DFT results

At the PBEsol level, WMoN2 (Cc) (-1% biaxial strain in the (001) plane) shows a volume per atom of 9.8 Å^3/atom.